DFT results

1. rocksalt PbSe (space group Fm-3m, no. 225): WC GH 30.51 GPa, Hill-averaged Young's modulus 77.59 GPa, single-crystal elastic constant C11 143.0 GPa, single-crystal elastic constant C12 13.32 GPa, single-crystal elastic constant C44 17.42 GPa, VRH Poisson's ratio 0.271 [observed: shear modulus 25.3 GPa (300 K, ultrasonic pulse-echo), Young's modulus 65.2 GPa (rock salt, ultrasonic sound velocity), C11 123.7 GPa (rock salt, 298 K), C12 19 GPa (cubic), C44 16.42 GPa (rock salt, 195.8 K), Poisson's ratio 0.29 (rock salt, ultrasonic sound velocity)]
2. L12 Ni3Sn (space group Pm-3m): vdW-DF3-opt1 N(E) within ~0.4 eV of EF 0.868 states/eV per atom
3. Rh3Ir (space group P63/mmc): TM calculated Eg 0.00 eV
4. Pd2Nb (space group Immm, no. 71): TPSS cell volume per atom 15.6 Å3/atom